Relaxed structures from a DFT study of interstitial B at the 30° Shockley partial in C (Fd-3m)

They can include metastable forms and reference structures, such as a clean host or a free molecule. Learned potentials proposed many of the starting structures, and made any amorphous part.

The defect in the perfect supercell (BC576, charge -3), relaxed in r2SCAN with forces of up to 0.15 eV/Å left:
577
Lattice="13.0796 -12.3316 0 13.0796 12.3316 0 0 0 10.0687" pbc="T T T"
C 13.077 -10.796 -0.001
C 14.53 -10.279 -0.001
C 10.171 -8.738 0
C 11.623 -8.225 -0.001
C 7.268 -6.68 0
C 11.623 -6.684 -0.001
C 15.979 -6.681 -0.001
C 8.719 -6.167 -0.001
C 13.073 -6.169 -0.001
C 17.424 -6.158 0.002
C 8.719 -4.627 -0.001
C 13.069 -4.629 0
C 17.372 -4.614 0.025
C 5.816 -4.11 0
C 10.169 -4.114 -0.001
C 14.514 -4.112 0.002
C 18.788 -4.097 0.023
C 5.816 -2.569 -0.001
C 14.519 -2.57 0.001
C 23.245 -2.596 0.005
C 18.84 -2.535 0.018
C 2.91 -2.055 0
C 11.621 -2.061 -0.001
C 15.967 -2.052 0.002
C 20.294 -1.962 0.03
C 2.908 -0.514 -0.001
C 11.626 -0.522 -0.001
C 15.975 -0.51 0.001
C 20.31 -0.457 0.031
C 24.701 -0.524 0
C 13.077 -0.006 -0.001
C 17.426 0.012 0.004
C 21.784 0.008 0.007
C 13.083 1.534 0
C 17.432 1.549 0.003
C 21.795 1.544 0.003
C 10.181 2.04 0.001
C 14.534 2.052 0.001
C 18.885 2.068 0.005
C 23.248 2.053 0.001
C 10.191 3.572 0.004
C 14.539 3.592 0.001
C 18.89 3.603 0.003
C 11.642 4.094 0.003
C 15.99 4.111 0.001
C 20.345 4.113 0.001
C 11.653 5.632 0.006
C 7.288 5.669 0
C 15.994 5.65 0.001
C 8.79 6.091 0.044
C 13.1 6.155 0.004
C 17.445 6.167 0.001
C 13.108 7.698 0.006
C 17.446 7.708 0.001
C 10.271 8.179 0.049
C 14.55 8.217 0.003
C 14.539 9.759 0.001
C 11.622 10.264 -0.001
C 13.076 12.326 0
C 8.916 7.576 0.123
C 19.618 -4.624 1.231
C 21.1 -4.129 1.229
C 21.07 -2.569 1.236
C 12.35 -10.281 1.259
C 12.35 -8.739 1.259
C 16.712 -8.733 1.257
C 9.444 -8.223 1.26
C 13.802 -8.225 1.259
C 9.444 -6.682 1.259
C 13.799 -6.683 1.26
C 18.166 -6.675 1.254
C 6.541 -6.165 1.26
C 10.896 -6.17 1.259
C 15.249 -6.168 1.26
C 6.542 -4.624 1.259
C 10.893 -4.628 1.259
C 15.234 -4.624 1.269
C 7.993 -4.112 1.258
C 12.344 -4.115 1.259
C 16.672 -4.109 1.271
C 3.637 -2.568 1.259
C 7.992 -2.57 1.258
C 12.345 -2.574 1.259
C 16.688 -2.563 1.266
C 5.089 -2.054 1.259
C 9.444 -2.059 1.258
C 13.797 -2.059 1.259
C 22.523 -2.065 1.256
C 18.138 -2.039 1.267
C 0.727 -0.517 1.26
C 5.087 -0.513 1.258
C 9.445 -0.519 1.258
C 13.801 -0.518 1.259
C 18.149 -0.498 1.268
C 22.52 -0.519 1.259
C 2.18 -0.001 1.259
C 6.54 0 1.258
C 10.9 -0.009 1.258
C 15.253 0 1.26
C 19.601 0.034 1.275
C 23.974 -0.007 1.259
C 2.179 1.541 1.258
C 6.541 1.542 1.257
C 10.905 1.527 1.26
C 15.258 1.54 1.26
C 23.976 1.537 1.26
C 19.607 1.561 1.272
C 12.359 2.044 1.26
C 3.633 2.057 1.258
C 7.996 2.051 1.257
C 16.71 2.059 1.262
C 21.067 2.06 1.264
C 8.002 3.591 1.26
C 12.365 3.583 1.261
C 16.715 3.599 1.261
C 21.071 3.599 1.262
C 5.088 4.114 1.256
C 9.47 4.074 1.275
C 13.817 4.103 1.261
C 18.166 4.116 1.262
C 9.483 5.591 1.285
C 13.823 5.644 1.262
C 18.169 5.655 1.26
C 10.936 6.14 1.274
C 6.547 6.17 1.251
C 15.271 6.163 1.262
C 10.973 7.692 1.289
C 15.274 7.706 1.262
C 12.396 8.209 1.28
C 16.721 8.222 1.26
C 12.362 9.755 1.263
C 13.81 10.274 1.26
C 13.077 -10.794 2.517
C 14.532 -10.278 2.516
C 10.17 -8.738 2.517
C 14.531 -8.737 2.516
C 11.623 -8.226 2.517
C 15.985 -8.222 2.515
C 7.267 -6.678 2.518
C 11.621 -6.684 2.517
C 15.983 -6.68 2.516
C 8.719 -6.168 2.517
C 13.073 -6.171 2.517
C 17.439 -6.165 2.514
C 8.717 -4.626 2.516
C 13.067 -4.628 2.519
C 17.432 -4.623 2.515
C 5.818 -4.11 2.517
C 10.168 -4.115 2.516
C 14.515 -4.114 2.52
C 18.896 -4.111 2.507
C 5.814 -2.568 2.516
C 10.169 -2.574 2.516
C 14.52 -2.571 2.519
C 18.886 -2.568 2.514
C 23.256 -2.578 2.517
C 2.912 -2.055 2.518
C 7.266 -2.056 2.516
C 11.621 -2.062 2.515
C 15.972 -2.054 2.52
C 20.345 -2.062 2.511
C 2.908 -0.513 2.517
C 7.266 -0.515 2.516
C 11.625 -0.523 2.515
C 15.977 -0.512 2.52
C 20.339 -0.511 2.518
C 24.704 -0.52 2.518
C 4.361 0.001 2.516
C 8.72 -0.005 2.515
C 13.077 -0.007 2.516
C 17.429 0.007 2.522
C 21.796 -0.004 2.518
C 4.36 1.543 2.516
C 8.723 1.534 2.516
C 13.082 1.532 2.517
C 17.433 1.548 2.522
C 21.796 1.54 2.519
C 10.182 2.036 2.52
C 5.815 2.056 2.515
C 14.535 2.051 2.518
C 18.887 2.068 2.523
C 23.25 2.051 2.518
C 5.816 3.598 2.514
C 10.188 3.569 2.524
C 14.54 3.592 2.518
C 18.89 3.605 2.522
C 7.273 4.108 2.514
C 11.642 4.093 2.522
C 15.992 4.111 2.518
C 20.346 4.113 2.519
C 11.65 5.634 2.524
C 7.274 5.65 2.514
C 15.996 5.652 2.518
C 8.736 6.149 2.519
C 13.101 6.156 2.523
C 17.447 6.168 2.518
C 8.729 7.7 2.518
C 13.111 7.702 2.527
C 17.448 7.709 2.517
C 10.194 8.21 2.522
C 14.554 8.218 2.523
C 14.541 9.761 2.519
C 11.63 10.269 2.518
C 13.079 12.327 2.517
C 12.35 -10.28 3.776
C 12.351 -8.74 3.776
C 16.713 -8.735 3.775
C 9.443 -8.223 3.776
C 13.802 -8.224 3.775
C 9.444 -6.683 3.776
C 13.801 -6.684 3.775
C 18.168 -6.679 3.774
C 6.541 -6.163 3.776
C 10.894 -6.17 3.775
C 15.254 -6.168 3.774
C 6.543 -4.624 3.776
C 10.892 -4.629 3.775
C 15.249 -4.627 3.774
C 19.623 -4.626 3.774
C 7.991 -4.111 3.776
C 12.34 -4.115 3.774
C 16.707 -4.111 3.774
C 21.084 -4.121 3.776
C 3.639 -2.568 3.776
C 7.992 -2.571 3.775
C 12.344 -2.575 3.774
C 16.705 -2.57 3.775
C 21.073 -2.576 3.777
C 5.088 -2.053 3.776
C 9.443 -2.059 3.775
C 13.795 -2.058 3.775
C 18.162 -2.056 3.776
C 22.526 -2.064 3.778
C 0.728 -0.517 3.776
C 5.088 -0.513 3.775
C 9.446 -0.52 3.775
C 13.801 -0.519 3.775
C 18.161 -0.512 3.776
C 22.524 -0.52 3.777
C 2.179 0 3.776
C 6.539 0 3.775
C 10.9 -0.012 3.774
C 15.252 0 3.776
C 19.615 0 3.777
C 23.976 -0.006 3.777
C 2.18 1.54 3.776
C 6.541 1.541 3.775
C 10.906 1.521 3.774
C 15.258 1.54 3.776
C 19.616 1.546 3.777
C 23.977 1.536 3.777
C 12.359 2.042 3.775
C 3.632 2.056 3.775
C 7.995 2.051 3.774
C 16.709 2.06 3.776
C 21.069 2.056 3.777
C 7.999 3.59 3.774
C 12.367 3.58 3.776
C 16.715 3.6 3.776
C 21.072 3.596 3.776
C 5.088 4.112 3.774
C 9.458 4.093 3.774
C 13.818 4.102 3.776
C 18.166 4.119 3.777
C 9.46 5.636 3.775
C 13.826 5.644 3.776
C 18.17 5.656 3.776
C 6.545 6.165 3.774
C 10.916 6.153 3.776
C 15.274 6.164 3.776
C 10.917 7.698 3.777
C 15.281 7.706 3.777
C 12.373 8.214 3.777
C 16.724 8.223 3.777
C 12.361 9.757 3.777
C 13.811 10.274 3.777
C 13.077 -10.794 5.035
C 14.531 -10.279 5.034
C 10.17 -8.738 5.035
C 14.53 -8.737 5.034
C 11.623 -8.226 5.034
C 15.985 -8.222 5.033
C 7.266 -6.678 5.035
C 11.621 -6.684 5.034
C 15.982 -6.68 5.032
C 8.719 -6.168 5.035
C 13.072 -6.171 5.032
C 17.438 -6.165 5.033
C 8.717 -4.626 5.034
C 13.066 -4.628 5.029
C 17.43 -4.624 5.033
C 5.818 -4.11 5.035
C 10.168 -4.115 5.034
C 14.514 -4.114 5.027
C 18.895 -4.112 5.041
C 5.814 -2.568 5.035
C 10.168 -2.573 5.033
C 14.519 -2.571 5.029
C 18.886 -2.568 5.038
C 23.255 -2.579 5.038
C 2.911 -2.055 5.035
C 7.266 -2.057 5.034
C 11.621 -2.062 5.033
C 15.971 -2.054 5.029
C 20.344 -2.063 5.044
C 2.907 -0.513 5.035
C 7.266 -0.515 5.034
C 11.624 -0.523 5.033
C 15.976 -0.512 5.031
C 20.339 -0.512 5.037
C 24.704 -0.52 5.037
C 4.361 0.001 5.034
C 8.72 -0.005 5.033
C 13.077 -0.007 5.033
C 17.429 0.007 5.031
C 21.795 -0.005 5.037
C 4.36 1.543 5.034
C 8.722 1.534 5.032
C 13.082 1.533 5.034
C 17.434 1.548 5.032
C 21.796 1.539 5.035
C 10.182 2.035 5.028
C 5.815 2.055 5.033
C 14.535 2.051 5.034
C 18.887 2.068 5.03
C 23.25 2.05 5.036
C 5.815 3.598 5.034
C 10.187 3.568 5.025
C 14.54 3.592 5.035
C 18.89 3.604 5.032
C 7.272 4.107 5.033
C 11.642 4.092 5.029
C 15.992 4.111 5.035
C 20.346 4.112 5.034
C 7.273 5.65 5.034
C 11.65 5.634 5.028
C 15.996 5.652 5.035
C 8.735 6.147 5.03
C 13.101 6.156 5.03
C 17.447 6.168 5.035
C 8.728 7.697 5.034
C 13.11 7.701 5.028
C 17.447 7.709 5.035
C 10.193 8.209 5.033
C 14.554 8.217 5.031
C 14.54 9.761 5.035
C 11.63 10.268 5.037
C 13.079 12.327 5.036
C 12.349 -10.282 6.293
C 12.35 -8.74 6.292
C 16.712 -8.734 6.292
C 9.444 -8.223 6.293
C 13.802 -8.225 6.291
C 9.445 -6.682 6.292
C 13.799 -6.684 6.29
C 18.165 -6.676 6.293
C 6.542 -6.165 6.293
C 10.895 -6.17 6.292
C 15.248 -6.167 6.288
C 6.542 -4.624 6.293
C 10.894 -4.628 6.291
C 15.232 -4.624 6.279
C 19.615 -4.626 6.316
C 7.992 -4.112 6.292
C 12.343 -4.115 6.29
C 16.67 -4.109 6.276
C 21.096 -4.134 6.323
C 3.637 -2.569 6.293
C 7.992 -2.571 6.292
C 12.345 -2.574 6.29
C 16.687 -2.563 6.283
C 21.07 -2.572 6.321
C 5.088 -2.054 6.293
C 9.443 -2.059 6.292
C 13.796 -2.058 6.29
C 22.522 -2.067 6.3
C 18.137 -2.039 6.284
C 0.726 -0.517 6.294
C 5.088 -0.513 6.292
C 9.446 -0.519 6.291
C 13.801 -0.518 6.291
C 18.149 -0.498 6.285
C 22.52 -0.52 6.297
C 2.18 -0.001 6.293
C 6.54 0 6.292
C 10.9 -0.009 6.291
C 15.253 0 6.291
C 19.601 0.033 6.28
C 23.974 -0.007 6.295
C 2.18 1.54 6.293
C 6.541 1.541 6.291
C 10.905 1.527 6.289
C 15.258 1.54 6.292
C 23.976 1.536 6.294
C 19.608 1.56 6.282
C 12.359 2.045 6.29
C 3.633 2.056 6.292
C 7.995 2.051 6.291
C 16.71 2.059 6.291
C 21.068 2.059 6.291
C 8.002 3.589 6.288
C 12.365 3.583 6.29
C 16.715 3.599 6.292
C 21.071 3.598 6.292
C 5.087 4.114 6.292
C 9.47 4.072 6.272
C 13.817 4.103 6.291
C 18.167 4.115 6.292
C 9.484 5.586 6.263
C 13.823 5.644 6.29
C 18.17 5.654 6.293
C 10.935 6.138 6.277
C 6.545 6.168 6.296
C 15.272 6.163 6.292
C 10.968 7.69 6.267
C 15.274 7.705 6.292
C 12.394 8.208 6.276
C 16.722 8.221 6.293
C 12.36 9.754 6.292
C 13.81 10.273 6.294
C 8.907 7.562 7.429
C 15.978 -6.681 7.548
C 13.073 -6.17 7.55
C 17.423 -6.159 7.545
C 13.068 -4.628 7.549
C 17.369 -4.614 7.521
C 14.513 -4.112 7.547
C 18.783 -4.097 7.522
C 14.518 -2.57 7.548
C 18.839 -2.536 7.534
C 15.966 -2.052 7.548
C 20.295 -1.966 7.529
C 15.975 -0.51 7.55
C 20.31 -0.459 7.526
C 17.426 0.011 7.549
C 21.784 0.007 7.549
C 10.181 2.04 7.549
C 18.885 2.068 7.549
C 10.19 3.572 7.546
C 11.642 4.094 7.548
C 11.653 5.632 7.546
C 7.287 5.665 7.547
C 8.79 6.084 7.503
C 13.1 6.155 7.549
C 13.108 7.697 7.548
C 10.265 8.176 7.508
C 13.077 -10.796 7.553
C 14.53 -10.279 7.552
C 10.171 -8.738 7.552
C 14.53 -8.739 7.551
C 11.623 -8.225 7.551
C 15.982 -8.221 7.55
C 7.267 -6.68 7.552
C 11.622 -6.684 7.551
C 8.718 -6.168 7.552
C 8.719 -4.627 7.551
C 5.816 -4.11 7.552
C 10.169 -4.114 7.551
C 5.815 -2.569 7.552
C 10.17 -2.573 7.551
C 23.242 -2.599 7.552
C 2.91 -2.055 7.552
C 7.266 -2.056 7.551
C 11.621 -2.061 7.551
C 2.908 -0.514 7.552
C 7.267 -0.515 7.551
C 11.625 -0.522 7.551
C 24.7 -0.526 7.554
C 4.36 0.002 7.552
C 8.72 -0.004 7.551
C 13.077 -0.006 7.551
C 4.361 1.543 7.551
C 8.723 1.536 7.55
C 13.082 1.534 7.551
C 17.433 1.549 7.55
C 21.795 1.543 7.552
C 5.815 2.059 7.551
C 14.534 2.052 7.551
C 23.248 2.053 7.553
C 5.818 3.603 7.551
C 14.539 3.592 7.551
C 18.89 3.602 7.551
C 7.274 4.116 7.552
C 15.99 4.111 7.552
C 20.345 4.112 7.552
C 15.995 5.65 7.552
C 17.445 6.167 7.552
C 17.446 7.707 7.552
C 14.55 8.217 7.551
C 14.539 9.759 7.552
C 11.621 10.262 7.556
C 13.075 12.325 7.553
C 12.349 -10.283 8.81
C 12.349 -8.739 8.81
C 16.713 -8.73 8.808
C 9.445 -8.224 8.81
C 13.802 -8.225 8.809
C 9.444 -6.682 8.81
C 13.799 -6.682 8.809
C 18.163 -6.662 8.808
C 6.542 -6.166 8.81
C 10.897 -6.17 8.809
C 15.25 -6.167 8.808
C 19.628 -6.118 8.807
C 6.541 -4.624 8.81
C 10.894 -4.628 8.809
C 15.235 -4.622 8.808
C 19.409 -4.544 8.803
C 7.993 -4.112 8.809
C 12.345 -4.115 8.809
C 16.673 -4.105 8.808
C 20.522 -3.724 8.809
C 3.637 -2.568 8.811
C 7.992 -2.57 8.809
C 12.345 -2.573 8.809
C 16.686 -2.561 8.809
C 20.924 -2.402 8.817
C 5.089 -2.055 8.81
C 9.445 -2.059 8.809
C 13.796 -2.059 8.809
C 22.481 -2.083 8.813
C 18.13 -2.034 8.81
C 0.725 -0.518 8.811
C 5.087 -0.512 8.809
C 9.445 -0.518 8.809
C 13.801 -0.517 8.809
C 18.146 -0.497 8.811
C 22.507 -0.522 8.813
C 2.18 -0.001 8.81
C 6.541 0 8.809
C 10.901 -0.009 8.809
C 15.253 0 8.81
C 19.597 0.03 8.812
C 23.967 -0.01 8.812
C 2.179 1.541 8.809
C 6.542 1.543 8.809
C 10.905 1.529 8.809
C 15.258 1.541 8.81
C 23.972 1.535 8.811
C 19.606 1.558 8.812
C 12.359 2.045 8.809
C 3.634 2.057 8.809
C 7.997 2.053 8.809
C 16.71 2.059 8.811
C 21.067 2.058 8.812
C 8.003 3.595 8.808
C 12.364 3.584 8.81
C 16.714 3.599 8.811
C 21.07 3.598 8.811
C 5.088 4.122 8.808
C 9.473 4.08 8.809
C 13.817 4.103 8.81
C 18.166 4.114 8.811
C 9.492 5.599 8.808
C 13.821 5.644 8.811
C 18.169 5.654 8.811
C 10.937 6.138 8.81
C 15.271 6.162 8.811
C 10.963 7.679 8.812
C 15.272 7.705 8.811
B 8.531 7.838 8.81
C 12.389 8.204 8.812
C 16.721 8.22 8.811
C 12.357 9.751 8.812
C 13.809 10.271 8.811
C 14.53 -8.739 10.068
C 15.982 -8.221 10.067
C 10.17 -2.574 10.068
C 7.266 -2.055 10.068
C 7.267 -0.515 10.067
C 4.361 0.002 10.067
C 8.72 -0.003 10.067
C 4.362 1.543 10.067
C 8.724 1.536 10.068
C 5.816 2.06 10.066
C 5.819 3.604 10.066
C 7.275 4.118 10.064
